Task: estimate the r2SCAN on HSE06 geometries result for Y on Hf's site next to a vacancy of O in monoclinic HfO2 (P21/c) (charge 0, spin 1/2, on the O site with 3 Hf at a mean 2.08 Å, about C1 symmetry, nucleus: Hf with 7 O at 2.04 to 2.25 Å, 3.38 Å from the atom with the most spin) (remark: hardly checked against measurements for such a metal; the orbital term is left out, and may be large; the isotropic part lacks core polarization).
Answer: isotropic ¹⁷⁷Hf hyperfine coupling a 16.2 MHz and axial ¹⁷⁷Hf hyperfine coupling b (A∥ = a + 2b) 0.44 MHz